1. P63/m praseodymium bromide (10-10)/P2/c gadolinium tantalate (010) junction: r2SCAN+rVV10 interface separation energy 0.365 J/m², minimum distance across the interface d_min 2.44 Å, potential step due to the interface dipole 0.353 eV
2. Pm-3m ruthenium aluminide (100)/Fm-3m cobalt(II) oxide (100) junction: r2SCAN+rVV10 (remark: this method failed a lab check: work of separation) interface separation energy 3.74 J/m²
3. I41/a SrMoO4(001) on P4/nmm LaCuOS(001): r2SCAN+rVV10 interface separation energy 0.947 J/m², minimum distance across the interface d_min 2.04 Å, potential step due to the interface dipole -0.336 eV
4. P63/mmc Zn(0001) on Pm-3m NbO(100): r2SCAN+rVV10 interface separation energy 2.55 J/m², minimum distance across the interface d_min 2.67 Å, Φ(Zn) − Φ(NbO) 1.24 eV
5. Pm-3m BaZrO3(100) on P63/mmc MoTe2(0001): r2SCAN+rVV10 interface separation energy 0.507 J/m², minimum distance across the interface d_min 3.21 Å, potential step due to the interface dipole -0.0387 eV
6. P63/mmc NiSb(10-11) on Pm-3m TmMg(100): r2SCAN+rVV10 interface separation energy 3.72 J/m², minimum distance across the interface d_min 2.60 Å, Φ(NiSb) − Φ(TmMg) 1.27 eV
7. Fm-3m gold(100)/Imma zinc orthostannate (001) [spinel (100)] junction, lattice match 2: r2SCAN+rVV10 (remark: this method failed a lab check: work of separation) interface separation energy 1.24 J/m²
8. P63/mmc molybdenum diselenide (0001)/Fddd silver selenate (001) junction: r2SCAN+rVV10 interface separation energy 0.426 J/m², minimum distance across the interface d_min 3.01 Å, potential step due to the interface dipole -0.778 eV
9. Fm-3m holmium monosulfide (100)/I4/m XeIF7(001) junction: r2SCAN+rVV10 (remark: this method failed a lab check: work of separation) interface separation energy 5.55 J/m²
10. Ir(111) on ZrO2-ended BaZrO3(001) (cubic perovskite structure): r2SCAN+rVV10 (remark: this method failed a lab check: a work of adhesion's change between two substrates) work of interfacial separation per unit area 1.32 J/m², work of adhesion (capped at twice the metal surface energy) 1.32 J/m², Young's contact angle 123 °
11. Pm-3m TiTc(110)/Im-3m tungsten(110) junction: r2SCAN+rVV10 interface separation energy 7.01 J/m², minimum distance across the interface d_min 2.62 Å, Φ(TiTc) − Φ(W) -0.380 eV
12. P63/mmc C(0001) on P-1 Te3SeO8(001): r2SCAN+rVV10 (remark: this method failed a lab check: work of separation) interface separation energy 0.261 J/m²
13. P21/m Ta2Se3(10-1) on P-43m Cu3TaS4(110): r2SCAN+rVV10 (remark: this method failed a lab check: work of separation) interface separation energy 0.448 J/m²
14. Im-3m potassium(110)/Fd-3m magnesium scandium sulfide (110) junction: r2SCAN+rVV10 (remark: this method failed a lab check: work of separation) interface separation energy 0.938 J/m²
15. R-3c scandium borate (10-14)/I41/a hafnium germanate (001) junction: r2SCAN+rVV10 interface separation energy 0.976 J/m², minimum distance across the interface d_min 1.91 Å, potential step due to the interface dipole -0.134 eV
16. Fddd titanium disilicide (111)/I4/mmm strontium orthotitanate (001) junction: r2SCAN+rVV10 (remark: this method failed a lab check: work of separation) interface separation energy 1.18 J/m²
17. Fm-3m magnesium sulfide (100)/R-3m RbLuS2(10-14) junction: r2SCAN+rVV10 interface separation energy 0.475 J/m², minimum distance across the interface d_min 2.52 Å, potential step due to the interface dipole 0.551 eV
18. Pnma tin sesquisulfide (001)/Fm-3m zirconia(111) junction: r2SCAN+rVV10 interface separation energy 0.411 J/m², minimum distance across the interface d_min 2.33 Å, potential step due to the interface dipole 0.507 eV
19. Fd-3m zinc aluminate (100)/Pm-3m barium stannate (100) junction: r2SCAN+rVV10 interface separation energy 2.25 J/m², minimum distance across the interface d_min 1.77 Å, potential step due to the interface dipole 0.300 eV
20. P63/mmc magnesium(0001)/Fd-3m LaRu2(110) junction, lattice match 3: r2SCAN+rVV10 interface separation energy 2.44 J/m², minimum distance across the interface d_min 2.59 Å, Φ(Mg) − Φ(LaRu2) 0.161 eV
21. Fm-3m barium fluoride (111)/P-3m1 GST(0001) junction: r2SCAN+rVV10 interface separation energy 0.298 J/m², minimum distance across the interface d_min 3.48 Å, potential step due to the interface dipole -0.214 eV
22. P-3m1 platinum diselenide (0001)/Pm-3m nickel monoaluminide (110) junction, lattice match 2: r2SCAN+rVV10 interface separation energy 0.901 J/m², minimum distance across the interface d_min 2.32 Å, Φ(PtSe2) − Φ(NiAl) 0.0348 eV
23. Cmcm YGe3(010) on F-43m BP(110), fit 2: r2SCAN+rVV10 (remark: this method failed a lab check: work of separation) interface separation energy 1.97 J/m²
24. Pm-3m NdHg(111)/Im-3m tantalum(111) junction, lattice match 2: r2SCAN+rVV10 interface separation energy 2.92 J/m², minimum distance across the interface d_min 2.92 Å, Φ(NdHg) − Φ(Ta) -1.28 eV
25. P4/mmm TaRu(101)/P4/nmm thorium oxysulfide (001) junction: r2SCAN+rVV10 (remark: this method failed a lab check: work of separation) interface separation energy 1.71 J/m²
26. R-3c gallium oxide (0001)/F-43m zinc telluride (111)B junction: r2SCAN+rVV10 interface separation energy 1.10 J/m², minimum distance across the interface d_min 1.97 Å, potential step due to the interface dipole -0.0542 eV
27. I4/mmm indium(110)/Pnma zirconium monogermanide (001) junction, lattice match 2: r2SCAN+rVV10 interface separation energy 1.60 J/m², minimum distance across the interface d_min 2.81 Å, Φ(In) − Φ(ZrGe) 0.391 eV
28. Pnnm platinum dioxide (110)/F-43m zinc telluride (100) junction, lattice match 2: r2SCAN+rVV10 interface separation energy 1.91 J/m², minimum distance across the interface d_min 1.99 Å, potential step due to the interface dipole 1.90 eV
29. F-43m silicon carbide (110)/F-43m aluminum antimonide (110) junction: r2SCAN+rVV10 interface separation energy 2.00 J/m², minimum distance across the interface d_min 1.99 Å, potential step due to the interface dipole 0.714 eV
30. P4/nmm lead chlorofluoride (001)/P3121 tellurium(10-10) junction: r2SCAN+rVV10 interface separation energy 0.220 J/m², minimum distance across the interface d_min 3.38 Å, potential step due to the interface dipole 0.120 eV
31. Pmn21 Cu2HgSiSe4(010)/I-42d copper gallium diselenide (101) junction: r2SCAN+rVV10 interface separation energy 0.264 J/m², minimum distance across the interface d_min 2.40 Å, potential step due to the interface dipole -0.373 eV
32. Fm-3m strontium sulfide (100)/F-43m NbRuSb(100) junction: r2SCAN+rVV10 interface separation energy 1.40 J/m², minimum distance across the interface d_min 2.64 Å, potential step due to the interface dipole -1.89 eV